Computed values

compound, method, remark, result
amorphous Si0.8B0.2O1.38N0.35 on GaN, DFT (r2SCAN), a learned potential made the glass, insulator density 2.25 g/cm³; insulator's optical permittivity 2.36
BPO4(100)/Ca4P2O(001), r²SCAN+rVV10, -, work of separation 0.359 J/m²; shortest distance across 2.46 Å; interface dipole -0.260 eV